Computed values

At the r2SCAN, averaged at 300 K level, PtLi8O6 (R-3) shows a ⟨mh*⟩ of 2.84 mₑ.